Calculated properties

Crystal; Space group; Functional; Result
AlTmCO; P6_3mc; r²SCAN shifted to the HSE06 gap; "n_⊥c (λ = 589 nm) 2.72; c-axis refractive index at 589 nm 2.45"
W2CuLaO8; P-1; HSE06; "calculated minimum vertical gap between the valence and conduction bands 2.73 eV; bandgap calculated with spin–orbit coupling (SOC) 2.65 eV; calculated SOC-corrected minimum direct gap 2.68 eV"
Magnéli phase tetravanadium heptoxide; -; r²SCAN+U; "dE_g/dP -6.9 meV/GPa; calculated dE_g/d ln V 1.49 eV; calculated V(∂E_g^dir/∂V) 0.94 eV; logarithmic derivative of the magnetic moment with respect to volume 0.27; hydrostatic bulk modulus 216 GPa"
Cs2H2TeSe; Pm; r²SCAN+rVV10; splitting of the top two valence bands 0.00 eV
SnY3N; Cmcm; r²SCAN; ΔH_f -1.2 eV atom⁻¹
YLi2PO; P4/mmm; r²SCAN; calculated VBM–CBM gap 0.3 eV
YCo2Sb2; I4/mmm; r²SCAN; "shear modulus 41.4 GPa; tensile modulus 110 GPa; Poisson ratio 0.33; ρ 7.76 g/cm³; hydrostatic bulk modulus 107 GPa; universal anisotropy factor A_U 0.02"
Rb2PbO6H6; R-3; r²SCAN; "electron effective mass for density of states calculations 0.51 m₀; effective density of states in the conduction band at 300 K 9.3e+18 cm^-3; CB1–CB2 separation 4.25 eV; hole effective mass 5.8 m₀; hole DOS mass m_dh 15 m₀; valence-band effective DOS at 300 K 1.5e+21 cm^-3"
BaPTe3; P2_1/c; r²SCAN+rVV10; "m_e* (7° from a*) 0.49 m₀; m_e* along b 0.59 m₀; conduction-band effective mass at 7° from the c axis 1.2 m₀"
AgFr2Br4; I4/mmm; r²SCAN+rVV10; "imaginary dielectric function ε_2 (interband only) at 3 eV 0.00; imaginary dielectric function ε_2 (interband only) at 5 eV 1.3"
VCrPt2; P4/mmm; r²SCAN; "absorption cross section per particle volume (C_abs/V) for a small sphere immersed in water, 400 to 700 nm 7.8 μm²/μm³; absorption cross section per particle volume (C_abs/V) for a small sphere immersed in water, 700 to 1350 nm 4.2 μm²/μm³"
Am2MnCuO6; P2_1/c; HSE06; "maximum absolute local magnetic moment on Am (atomic-sphere integration) 5.38 Bohr magnetons; maximum absolute local magnetic moment on Mn (atomic-sphere integration) 2.70 Bohr magnetons; maximum absolute local magnetic moment on Cu (atomic-sphere integration) 0.76 Bohr magnetons"